Formula  Symmetry  System  Functional  Result
Pt3Ni4Ge4  P3m1, #156  neutral V_{Pt} (14-fold site), 33 atoms per supercell  DFT-LDA  N(E) within ~0.4 eV of E_F 0.497 states/eV per atom
C15 ZrCo2  Fd-3m  -  r2SCAN meta-GGA  N(E) within ~0.4 eV of E_F 1.196 states/eV per atom
La6Rh10Pt2Ga3As9  C2  close pair  optB88-vdW  N(E) within ~0.4 eV of E_F 0.606 states/eV per atom
Zr5AlPb2  C2/c, #15  -  r2SCAN meta-GGA  N(E) within ~0.4 eV of E_F 0.880 states/eV per atom
MnAl3  I4/mmm, #139  -  HSE06 hybrid DFT  N(E) within ~0.4 eV of E_F 0.348 states/eV per atom; spin polarisation in the vicinity of the Fermi level 2.42 %; maximum atom-resolved spin moment 3.475 μB
Ti2NbSi2  P4/mbm, #127  Mn_{Ti}, on 1 of 12 sublattice sites  HSE06 hybrid DFT  N(E) within ~0.4 eV of E_F 0.370 states/eV per atom; spin polarisation in the vicinity of the Fermi level 4.28 %; total spin magnetic moment of the cell 2.721 μB; maximum atom-resolved spin moment 3.788 μB
Pd2InGa  P4/mmm, #123  Si_{In}, on 1 of 8 sublattice sites  v2-sregTM  N(E) within ~0.4 eV of E_F 0.333 states/eV per atom
Ta3Mo  Immm, #71  neutral V_{Ta} (site 2 of 2), 36 atoms per supercell  DFT (PBEsol)  N(E) within ~0.4 eV of E_F 0.962 states/eV per atom
WPt12  Im-3, #204  -  r2SCAN meta-GGA  N(E) within ~0.4 eV of E_F 1.028 states/eV per atom
D019 WCo3  P63/mmc  Li substituting for Co, 1 in 18  optPBE-vdW  N(E) within ~0.4 eV of E_F 0.836 states/eV per atom; spin polarisation in the vicinity of the Fermi level -4.10 %; total spin magnetic moment of the cell 3.021 μB; maximum atom-resolved spin moment 0.351 μB
Pd2CuAs  Fm-3m, #225  Au_{Cu}, on 1 of 8 sublattice sites  BEEF-vdW  N(E) within ~0.4 eV of E_F 0.433 states/eV per atom
Ti8CoRu11Ir4Al8  I4mm, #107  -  r2SCAN meta-GGA  N(E) within ~0.4 eV of E_F 0.266 states/eV per atom